In₂AlP₃ (I4̄m2) | PET-OMat-S (machine-learned potential) (remark: without LO-TO splitting) | maximum zone-center phonon frequency (no LO-TO splitting) 399 cm^-1
PbHgSeTe (P6₃mc) | PET-OMAD-S+D3(BJ) (machine-learned potential) (remark: without LO-TO splitting) | maximum zone-center phonon frequency (no LO-TO splitting) 165 cm^-1
Cr₂Tl (I4/mmm), +1.5% uniaxial strain along [001] | DFT (LDA) (remark: without LO-TO splitting) | maximum zone-center phonon frequency (no LO-TO splitting) 344 cm^-1
SnGeSTe (R3m), -1.2% biaxial strain in the (0001) plane | rev-vdW-DF2 (remark: without LO-TO splitting) | maximum zone-center phonon frequency (no LO-TO splitting) 203 cm^-1